Calculated properties

[r²SCAN] D-type erbium pyrosilicate: density = 6.03 g/cm³, formation energy with respect to competing phases = -24 meV/atom; vs experiment: density = 5.93 g/cm³ (type D (monoclinic), powder, X-ray density)